| crystal | symmetry | case | theory | magnetic moment per atom [μ_B/atom] |
|---|---|---|---|---|
| Ni$_8$Co$_3$Fe | P$\bar{3}$1m, no. 162 | (10$\bar{1}$0) surface, film thickness 3.7 Å | DFT-PBEsol | 1.2 |